DFT results

NaBeAs (P-6m2) by r2SCAN => unit-cell edge length a 3.800 Å, cell length c 4.549 Å, volumetric mass density 3.121 g cm⁻³, average distance from each atom to its closest neighbor 2.516 Å; vs experimental value: NaBeAs (Ni2In type, P63/mmc): density 3.16 g/cm³ (directly measured density)
Al4P2AsSb (Pmm2), at 2 GPa by r2SCAN => unit-cell edge length a 3.993 Å, unit cell dimension b 7.998 Å, cell length c 5.643 Å, volumetric mass density 3.377 g cm⁻³, average distance from each atom to its closest neighbor 2.416 Å, minimum first-shell distance around As 2.418 Å
Y2CS (R3m), -2.25% isotropic strain within the (11-20) plane by r2SCAN => unit-cell edge length a 3.632 Å, cell length c 19.16 Å, volumetric mass density 4.962 g cm⁻³, average distance from each atom to its closest neighbor 2.545 Å, minimum first-shell distance around S 2.795 Å, longest S–neighbour distance in the first coordination sphere 2.841 Å
ScTi2N3 (Immm) by r2SCAN => unit-cell edge length a 3.044 Å, unit cell dimension b 4.318 Å, cell length c 9.146 Å, volumetric mass density 5.047 g cm⁻³, average distance from each atom to its closest neighbor 2.133 Å
TaRhCoZn (I-4m2), under 5 GPa by r2SCAN => unit-cell edge length a 3.986 Å, cell length c 6.697 Å, volumetric mass density 12.74 g cm⁻³, average distance from each atom to its closest neighbor 2.603 Å, minimum first-shell distance around Rh 2.603 Å, longest Rh–neighbour distance in the first coordination sphere 2.819 Å
delafossite PdCoO2 (R-3m) by r2SCAN => unit-cell edge length a 2.826 Å, cell length c 17.75 Å, volumetric mass density 8.006 g cm⁻³, average distance from each atom to its closest neighbor 1.919 Å; vs experimental value: a = 2.83, c = 17.743 Å (delafossite)
TiWCoCu (Pmmm), ε_[001] = -1%, uniaxial by r2SCAN => unit-cell edge length a 3.589 Å, unit cell dimension b 3.757 Å, cell length c 3.894 Å, volumetric mass density 11.20 g cm⁻³, average distance from each atom to its closest neighbor 2.598 Å, minimum first-shell distance around Ti 2.598 Å
InGaNAs (Pmc21) by r2SCAN => unit-cell edge length a 3.815 Å, unit cell dimension b 6.543 Å, cell length c 5.985 Å, volumetric mass density 6.079 g cm⁻³, average distance from each atom to its closest neighbor 2.144 Å
As2Se3 (P-3m1), +0.8% isotropic strain within the (0001) plane by HSE06+D3 => unit-cell edge length a 3.765 Å, cell length c 9.545 Å, volumetric mass density 5.479 g cm⁻³, average distance from each atom to its closest neighbor 2.639 Å, minimum first-shell distance around Se 2.604 Å, longest Se–neighbour distance in the first coordination sphere 2.781 Å; vs experimental value: unstrained As2Se3 (monoclinic, P21/c): density 4.85 g/cm³ (single crystal, 293 K)
GaAl2N3 (P4/nmm), under 20 GPa by r2SCAN => unit-cell edge length a 2.837 Å, cell length c 12.06 Å, volumetric mass density 5.672 g cm⁻³, average distance from each atom to its closest neighbor 1.973 Å, minimum first-shell distance around N 1.954 Å, longest N–neighbour distance in the first coordination sphere 2.112 Å
Ga3AlN2P2 (P3m1) by PBEsol => unit-cell edge length a 3.501 Å, cell length c 11.66 Å, volumetric mass density 4.375 g cm⁻³, average distance from each atom to its closest neighbor 2.049 Å, minimum first-shell distance around P 2.256 Å, longest P–neighbour distance in the first coordination sphere 2.351 Å
ZrPt2SSe5 (P3m1) by r2SCAN+D3(BJ) => unit-cell edge length a 3.707 Å, cell length c 16.55 Å, volumetric mass density 7.658 g cm⁻³, average distance from each atom to its closest neighbor 2.545 Å, minimum first-shell distance around S 2.435 Å, longest S–neighbour distance in the first coordination sphere 2.435 Å